compound & case & theory & remark & electronic reaction energy [eV] & reaction free energy with each gas at 1 bar (200 °C) [eV] & reaction free energy with each gas at 1 bar (300 °C) [eV] & reaction free energy with each gas at 1 bar (400 °C) [eV] \\
\hline
the reaction 3 Rh(acac)(CO)2(g) + 4 SiH3N(CH3)2(g) → Rh3Si4(s) + 4 CH3NCH2(g) + 3 CH3CCH(g) + 3 CH2CO(g) + 6 CO(g) + 13/2 H2(g) + 3 H2O(g) & acac: acetylacetonate & RPBE//rev-vdW-DF2 & this method missed its lab check, putting depositions too far uphill & 11.79 & -2.46 & -5.07 & -7.68 \\